DFT results

Ru(CH5N)(H2O)5³⁺ (aq), octahedral, doublet, ligand bound by 1 amine N; ligand, in any protonation state: methylamine by ωB97M-V/SMD//B3LYP-D4 with no outer waters -> Wiberg bond order between ruthenium and the ligand's amine nitrogen 0.51, smallest Ru–O(water) Wiberg bond index (WBI) 0.28, highest WBI among the Ru–H2O bonds 0.40
[Ru(C2H8N2)(OH)(H2O)3]2+ in water, octahedral, doublet, ligand bound by 2 amine N; ligand, in any protonation state: ethylenediamine by ωB97M-V/SMD//B3LYP-D4 with no outer waters -> Wiberg bond order between ruthenium and the ligand's amine nitrogen 0.48, WBI(Ru–OH) 0.76, smallest Ru–O(water) Wiberg bond index (WBI) 0.26, highest WBI among the Ru–H2O bonds 0.28